We ran LDA (VWN) on α-titanium(III) oxide (biaxial ε<sub>∥</sub> = +1%, (10-10) plane) (remark: doubtful) and found that its DOS within ~0.2 eV of E<sub>F</sub> is 0.436 states/eV per atom.
When B2 IrAl is calculated with WC (remark: doubtful: the average over energy may be far from the value at the Fermi level itself, and can even change the other way), the DOS within ~0.2 eV of E<sub>F</sub> is 0.320 states/eV per atom.
We ran LAK on LaNi2Si3 [P6/mmm] (+2.4% biaxial strain in the (0001) plane) and found that its DOS within ~0.2 eV of E<sub>F</sub> is 0.468 states/eV per atom.
When PbGe<sub>3</sub> [P6<sub>3</sub>mc] is calculated with PBE, the DOS within ~0.2 eV of E<sub>F</sub> is 0.175 states/eV per atom.
We ran r2SCAN+rVV10 on NbZrN<sub>2</sub> [P4/mmm] (biaxial ε<sub>∥</sub> = -0.5%, (001) plane) and found that its DOS within ~0.2 eV of E<sub>F</sub> is 0.418 states/eV per atom.
We ran PBEsol on Nb<sub>4</sub>CN<sub>3</sub> [P-3m1] (biaxial ε<sub>∥</sub> = -1.6%, (11-20) plane) and found that its DOS within ~0.2 eV of E<sub>F</sub> is 0.295 states/eV per atom, its strain energy per atom is 12.44 meV atom⁻¹ and its average in-plane normal stress (+ tensile, − compressive) is -11.65 GPa.
When TiZrSi<sub>4</sub> [F222] is calculated with LDA, the DOS within ~0.2 eV of E<sub>F</sub> is 0.350 states/eV per atom.
When Ni<sub>2</sub>Ge (dinickel germanide) [P6<sub>3</sub>/mmc] (fixed Pd<sub>2</sub>Ge cell) is calculated with PBEsol, the DOS within ~0.2 eV of E<sub>F</sub> is 0.882 states/eV per atom and the largest atomic spin magnetic moment is 0.000 Bohr magnetons.
When LiInO [P4/mmm] (biaxially strained by -2.25% in the (001) plane, cell otherwise fixed) is calculated with LDA+SOC, the DOS within ~0.2 eV of E<sub>F</sub> is 0.151 states/eV per atom and the mean Fermi velocity ⟨v<sub>F</sub>⟩ is 7.710 10⁵ m/s.
When R8 germanium is calculated with GFN1-xTB (tight binding), the DOS within ~0.2 eV of E<sub>F</sub> is 0.094 states/eV per atom and the energy relative to the P43212 phase is 3.16 meV atom⁻¹.
When Zr<sub>2</sub>TaP<sub>3</sub> [I4/mmm] is calculated with LDA, the DOS within ~0.2 eV of E<sub>F</sub> is 0.524 states/eV per atom.
We ran PBE on TiCoPtCu [Pmmm] (on the lattice of TiCoPtAl) (remark: doubtful) and found that its DOS within ~0.2 eV of E<sub>F</sub> is 0.230 states/eV per atom.